DFT results

Calculations on Ba2SiO4 [Fddd] with r2SCANh yield a theoretical electronic band gap of 5.4 eV. Calculations on CoAgCuBr$_4$ [I$\bar{4}$] (uniaxial strain ∥ [110]: +3%) with DFT-r2SCAN yield a largest on-site spin moment of 2.502 μB, an energy difference ΔE with respect to the unstrained lattice of 1.073 meV per atom and an applied uniaxial stress (σ > 0 for tension) of 0.418 GPa. Calculations on RuHf$_3$CN$_3$ [Pm$\bar{3}$m] with WC yield an electronic DOS in a window of about ±0.2 eV centered on the Fermi energy of 0.407 states/eV per atom. Calculations on ZrAuCu2 [Pmm2] with WC yield a ΔE$_f$ of -0.2 eV per atom. With HISS, we obtain for Y2Mn2CoNiGe4 [C222] (remark: doubtful) an atomic volume of 18 Å³ per atom. Calculations on SnFeLa$_3$ [P4mm] with r2SCAN+rVV10 yield a theoretical electronic band gap of 0.0 eV. Calculations on Nb$_4$CP$_2$N [P$\bar{3}$m1] with PET-OMat-S (machine-learned potential) yield a min. optical phonon freq. at Γ (imag. as negative) of 104.8 cm⁻¹. Calculations on Sm2ZnAl [Cmmm] with DFT (LDA) yield an electronic DOS in a window of about ±0.4 eV centered on the Fermi energy of 4.366 states/eV per atom, a spin polarization near the Fermi level of 85.29 % and a largest on-site spin moment of 5.640 μB. Calculations on Cu$_3$Co$_6$NbTa$_2$ [Immm] with DFT-r2SCAN yield a theoretical electronic band gap of 0.0 eV. Calculations on TiSiC2 [R3m] (-1% biaxial strain in the (0001) plane) with HISS yield an atomic volume of 11 Å³ per atom. Calculations on Nb$_2$MgCaB$_8$ [Immm] with DFT-r2SCAN (remark: without LO-TO splitting) yield a highest optical phonon frequency at Γ of 875 cm⁻¹. With PET-OMat-S+D3(BJ) (machine-learned potential), we obtain for K2Ca2IBr5 [Amm2] a bulk elastic modulus of 20 GPa.